Within HSE, Cs2Cu2MgBr6 in C2/m is found to have a calculated direct band gap of 2.78 eV and a calculated electronic band gap E_g with SOC included of 2.77 eV.